Calculated properties

rev-vdW-DF2 predicts that C3NiSb4 [I-42m] (pressurized to 4 GPa) has a theoretical bandgap of 0.00 eV.